Crystal, Case, Theory, Remark, Surface-normal component of the infrared intensity per cell [km/mol]
amorphous SiO2 with 4.1 OH per nm², "band of the O-H stretch of OH bonded to Si (one mode per cell) at the reacting site after the step (O)2Hf(NEtMe)2* + H2O → (O)2Hf(NEtMe)(OH)* + HNEtMe (earlier: Hf(NEtMe)4 binds at O-H and loses NEtMe as HNEtMe, then the grafted group loses NEtMe as HNEtMe to another O-H), 1.5 nm² cell", r2SCAN+rVV10, "not checked against measurements; one small patch, and a learned potential made the glass; the product may have lower forms", 27